First-principles data

* trigonal Mo4S2Se5Te (space group P3m1), in the unit cell of Ti4S2Se5Te: rVV10 (remark: without LO-TO splitting) highest phonon wavenumber at q = 0 (without LO–TO splitting) 307 cm^-1
* Ag2ZnSnS4 (space group I-4): HSE06 hybrid DFT average volume per atom 23.2 Å³ per atom